In8Bi4SeS3 in C222 was studied in HISS (remark: doubtful: the cell and its end members may not have kept one structure), where its ΔH<sub>mix</sub> relative to In<sub>2</sub>BiSe (I41/amd) and In<sub>2</sub>BiS (I41/amd) equals 1.625 meV atom⁻¹.
Within HISS, Bi<sub>4</sub>In<sub>8</sub>Se<sub>3</sub>S in C222 (remark: doubtful: the cell and its end members may not have kept one structure) is found to have a ΔH<sub>mix</sub> relative to In<sub>2</sub>BiSe (I41/amd) and In<sub>2</sub>BiS (I41/amd) of 1.640 meV atom⁻¹.